DD-RSH-CAM gives a Gd_Sc center in C-type O₃Sc₂ (24d Wyckoff site with 6 oxygen neighbors, average site–O distance 2.12 Å) (remark: a further charge may be stable) an only stable charge state of 0.00 e.